Computed values

HfPtSe₄ (P2/m, monoclinic) by SevenNet-0+D3(BJ) (machine-learned potential) → bulk modulus 52 GPa
Au₃In₃Sb₂ (Pmm2, orthorhombic) by MACE-MPA-0 (machine-learned potential) → bulk modulus 52 GPa